PBE0-D3(BJ) on r²SCAN+rVV10 geometries run on a-GeSe, reaction Ge-Se + HCl → Ge-Cl + H-Se of one molecule with one Ge-Se bond, single typical bond, r = 2.4 Å, nearest neighbors 2 Se + 2 Ge for the attacked Ge and 2 Ge for the leaving Se, θ(Ge–Se–Ge) = 96° (remark: not checked against measurements; a learned potential made the glass) finished: energy of the molecule beside the bond before it reacts (relative to the free gas and the empty glass) = -0.03 eV